{"compound": "2×1 reconstruction of Si(100) saturated with one H per dimer atom, compared against amorphous SiO₂ carrying 4.1 OH per nm²", "system": "initial uptake of BCl3 with no inhibitor, at 10 Pa precursor", "method": "transition-state theory on rev-vdW-DF2//r2SCAN+rVV10 (no better than guessing on published processes)", "remark": "this method missed its lab check on sticking probabilities; first steps on ideal surfaces, not a film's selectivity; one patch of a glass that a learned potential made; the limits are for a further step that takes 1 s or no time; the slab has a lower form; this approach missed its lab check on selectivity", "log10(uptake rate on H-terminated Si / uptake rate on SiO₂) at 400 °C (lower bound)": -14.9, "log10(uptake rate on H-terminated Si / uptake rate on SiO₂) at 500 °C (lower bound)": -14.5, "log10(uptake rate on H-terminated Si / uptake rate on SiO₂) at 600 °C (lower bound)": -14.3, "upper limit of the log10 uptake rate ratio, H-terminated Si vs. SiO₂, at 400 °C": -5.4, "upper limit of the log10 uptake rate ratio, H-terminated Si vs. SiO₂, at 500 °C": -4.7, "upper limit of the log10 uptake rate ratio, H-terminated Si vs. SiO₂, at 600 °C": -4.1}